First-principles data

According to r²SCAN, the (211) face of HgGaAlGeAs4 in P-421m has a γ_surf of 0.67 J m⁻².
At the r2SCAN+rVV10 level, the (10-1) surface of GeSiB5 in C2 shows a γ_surf of 2.29 J m⁻².
According to r2SCAN+rVV10, the (001) surface of NaAlSbAs3 in Pnma (remark: may be polar) has a γ_surf of 0.69 J m⁻².
At the r²SCAN level, the (22-1) face of Sc10Ti4N15 (scandium titanium nitride) in C2/m shows a γ_surf of 1.42 J m⁻².